Within PBEsol, ZnSbTe<sub>2</sub>Cl (C2/m) is found to have a Hill shear modulus of 13.38 GPa, a VRH-averaged elastic modulus E of 35.32 GPa, a maximum zone-centre vibrational frequency of the computational cell of 189.7 cm^-1, a ν<sub>H</sub> of 0.320, a v<sub>L</sub> (polycrystal) of 2.957 km s⁻¹ and a transverse wave speed c<sub>T</sub> in a polycrystalline solid of 1.522 km s⁻¹.

Within rigid-ion Morse (force field), Zn<sub>7</sub>Mg<sub>5</sub>Ge<sub>6</sub>O<sub>24</sub> (P1) is found to have a Hill shear modulus of 30.38 GPa, a VRH-averaged elastic modulus E of 83.86 GPa, a maximum zone-centre vibrational frequency of the computational cell of 883.3 cm^-1, an enthalpy of mixing ΔH<sub>mix</sub> from the R-3 end members Zn<sub>2</sub>GeO<sub>4</sub> and Mg<sub>2</sub>GeO<sub>4</sub> of -0.290 meV atom⁻¹, a ν<sub>H</sub> of 0.380 and a v<sub>L</sub> (polycrystal) of 6.166 km s⁻¹.